hcp iron
functional: EAM (force field)
wavenumber of the lowest-lying optical phonon at the Brillouin zone centre (negative if imaginary): 107.9 cm-1

LaScO₃ (lanthanum scandate) (P3̄m1, trigonal)
functional: MACE-MPA-0+D3(BJ) (machine-learned potential)
wavenumber of the lowest-lying optical phonon at the Brillouin zone centre (negative if imaginary): 73.88 cm-1